perovskite SrBiO₃ was studied in the Bethe-Salpeter equation for an X-ray absorption spectrum (on r²SCAN's bands) (remark: at one of O's 3 sites), where its Bethe–Salpeter O 1s photoabsorption cross section at the lowest-energy peak equals 1.34 Mb.
benitoite-type BaSi₄O₉ was studied in the Bethe-Salpeter equation for an X-ray absorption spectrum (on r²SCAN's bands) (remark: at one of O's 2 sites), where its Bethe–Salpeter O 1s photoabsorption cross section at the lowest-energy peak equals 1.39 Mb.
Within the Bethe-Salpeter equation for an X-ray absorption spectrum (on r²SCAN's bands), LiMgInO₃ (space group No. 44) (remark: at one of O's 3 sites) is found to have a Bethe–Salpeter O 1s photoabsorption cross section at the lowest-energy peak of 1.28 Mb.
HoZnAsO (space group R-3m) was studied in the Bethe-Salpeter equation for an X-ray absorption spectrum (on r²SCAN's bands), where its Bethe–Salpeter O 1s photoabsorption cross section at the lowest-energy peak equals 1.52 Mb.
Within the Bethe-Salpeter equation for an X-ray absorption spectrum (on r²SCAN's bands), KNbWO₆ (space group No. 46) (remark: at one of O's 4 sites) is found to have a Bethe–Salpeter O 1s photoabsorption cross section at the lowest-energy peak of 2.19 Mb.